Computed values

* an isolated pair of neutral Li and Kr atoms, lowest electronic state found, relative to the separate atoms: scalar-relativistic MP2 (remark: not checked against measurements) interaction energy (2.4 Å apart) 0.277 eV, interaction energy (2.6 Å apart) 0.191 eV, interaction energy (2.8 Å apart) 0.142 eV, interaction energy (3 Å apart) 0.107 eV, interaction energy (3.25 Å apart) 0.074 eV